Formula, Space group, Case, Theory, Remark, Defect formation enthalpy ΔHf [eV]
Lu2TaNbO8, #3, "neutral O vacancy defect (VO) (site 4 of 4), 24-atom cell, from the pure elements", BEEF-vdW, doubtful: it includes the strain energy of another functional's geometry, 6.2
Mg4RhPd2Ag, #166, "neutral Mg-on-Ag antisite defect (MgAg), 32-atom cell, from the pure elements", HSE06, doubtful: it includes the strain energy of another functional's geometry, 0.5
SrAuAs, #194, "neutral As vacancy defect (VAs), 24-atom cell, from the pure elements", PET-OMat-S+D3(BJ) (machine-learned potential), -, 2.3
Zr2Ta2WC5, Cm, "neutral C vacancy (site 3 of 5), 30-atom cell, from the pure elements", vdW-DF2, doubtful: it includes the strain energy of another functional's geometry, 1.0
In3GaP2As2, #115, "neutral As vacancy defect (VAs) (site 3 of 3), 32-atom cell, from the pure elements", LDA, doubtful: it includes the strain energy of another functional's geometry, 2.5
PdNb2S2Se4, #12, "neutral S-on-Se antisite defect (SSe) (next to 2 Nb and 1 Pd), 27-atom cell, from the pure elements", TM, doubtful: it includes the strain energy of another functional's geometry, -0.2
BeCdSn2As4, I-42m, "neutral Be vacancy, 32-atom cell, from the pure elements", HSE06, doubtful: it includes the strain energy of another functional's geometry, 2.6
Ge3Si3N8, Cc, "neutral N vacancy (site 6 of 8), 28-atom cell, from the pure elements", r2SCAN, -, 4.8
HfZr2S4Se2, #164, "neutral Se vacancy defect (VSe), 63-atom cell, from the pure elements", LDA, doubtful: it includes the strain energy of another functional's geometry, 2.7
Cd5Zn3Se8, Cm, "neutral Zn vacancy (site 2 of 3), 32-atom cell, from the pure elements", rev-vdW-DF2, doubtful: it includes the strain energy of another functional's geometry, 3.0
Hf8CN5, Cm, "neutral O interstitial, 28-atom cell, from the pure elements", PBEsol, -, -5.0
WMo3C2, P2, "neutral C vacancy (site 4 of 4), 24-atom cell, from the pure elements", PBEsol, -, 1.1